DFT results

## TiGe3O8 (space group C2/m)
rigid-ion Morse (force field) results
volume: 9.7 Å³ per atom

## RbLaSSe (space group R3m)
EV93 results
mean electron mass: 0.89 electron masses

## Zr4TaAl (space group Amm2)
EAM (force field) results
volume: 21.8 Å³ per atom

## β-BeO, under uniaxial strain of +2% in the [110] direction, other dimensions fixed
MS0 results
energy relative to the unstrained cell: 3.238 meV/atom
uniaxial stress, positive in tension: 7.843 GPa

## TaPt (space group P4/nmm), +1.5% (100) biaxial strain
r2SCAN results
lattice constant c: 6.059 Å
density: 18.50 g/cm³
mean distance to the nearest neighbour: 2.693 Å
shortest distance from Ta to its first shell of neighbours: 2.693 Å
longest distance from Ta to its first shell of neighbours: 3.396 Å
strain normal to the (100) plane: -1.947 %

## CaRuRhAs2 (space group I-4m2)
PBEsol results
elastic constant C33: 104.0 GPa
elastic constant C44: 39.91 GPa
Drude plasma energy (mean over directions): 3.723 eV
Drude plasma energy (in the basal plane): 3.201 eV
Drude plasma energy (along c): 4.592 eV
resistivity times mean free path, ρλ (mean over directions): 18.74 10⁻¹⁶ Ω m²

## rhombohedral BaBiO3, -1.6% axial strain in the [0001] direction
HSE06 results
calculated band gap: 1.05 eV

## MnSiO3 (space group R-3), +1.6% biaxial strain in the (0001) plane, other dimensions held
HSE06 results
net moment: 0.00 μB per atom

## RuPt (space group P4/nmm)
PBEsol+DMFT results
largest lasting moment of a d shell in the paramagnet: 0.133 μB
largest instantaneous moment of a d shell: 1.595 μB
mass enhancement of the quasiparticles: 1.128

## Cs2Ag2ZnHgSe4 (space group C222)
HSE06 results
calculated band gap: 1.21 eV

## CsLi2F3 (space group I4/mmm)
GW (G0W0@HSE06) results
calculated band gap: 11.58 eV

## orthorhombic SiS2 (space group Ibam)
DD-PBE0 results
calculated band gap: 4.49 eV

## ordered Si1.5Ge0.5C (space group I-4m2), +3% biaxial strain in (100), no Poisson relaxation
PBEsol results
density of states within about 0.2 eV of the Fermi level: 0.196 states/eV per atom
Drude plasma energy (mean over directions): 4.531 eV
resistivity times mean free path, ρλ (mean over directions): 20.20 10⁻¹⁶ Ω m²
energy relative to the unstrained cell: 25.94 meV/atom
mean in-plane stress, positive in tension: 9.665 GPa

## InGa5As6 (space group P31m), under uniaxial strain of +3% in the [11-20] direction, other dimensions fixed
MACE-MPA-0 (machine-learned potential) results
remark: without LO-TO splitting
top optical phonon: 235 cm⁻¹

## In5Ga2Sb3As4 (space group R3m)
HSE06 results
calculated band gap: 0.00 eV

## Y2Ag3Pt3P2 (space group Fmm2)
TM results
energy of formation: -0.59 eV per atom